Simulation summary

formula; functional; remark; log10 k_∞ (s⁻¹), upper bound, 200 °C; log10 k_∞ (s⁻¹), upper bound, 300 °C; log10 k_∞ (s⁻¹), upper bound, 400 °C
the gas-phase reaction RuCpH(CO)2 → RuH(CO)2 + Cp; a collision-limit estimate on CCSD(T)//PBE0-D3(BJ); not checked against measurements; -31.9; -22.7; -16.2
gas-phase reaction ScCl2 → ScCl + Cl; a collision-limit estimate on ωB97M-V//PBE0-D3(BJ); "not checked against measurements; spin-contaminated; a ground state's spin is unsure"; -38.7; -29.3; -22.7